We ran r²SCAN+rVV10 on C10H18MnN2O8 (space group P21/c, No. 14) and found that its modulus of rigidity (G) is 8.9 GPa, its tensile modulus is 22.9 GPa, its Poisson's ratio is 0.29, its calculated density is 1.60 g/cc, its bulk modulus is 17.3 GPa and its Ranganathan–Ostoja-Starzewski anisotropy index is 0.84.
When Cu2ZrTeS2 (space group C2/m, No. 12) is calculated with r2SCAN, the modulus of rigidity (G) is 19.9 GPa, the tensile modulus is 51.7 GPa, the Poisson's ratio is 0.30, the calculated density is 5.00 g/cc, the bulk modulus is 37.8 GPa and the Ranganathan–Ostoja-Starzewski anisotropy index is 0.98.